[r2SCAN] low-density non-crystalline InGaZnO4 (mass density 5.53 g/cm³), O atom (bonded to 1 In, 1 Ga and 1 Zn at 1.84 to 2.16 Å), defect-free, quenched sample 1 (remark: such values missed their lab check; a learned potential made the glass): ¹⁷O C_Q = 4.56 MHz, ηQ = 0.13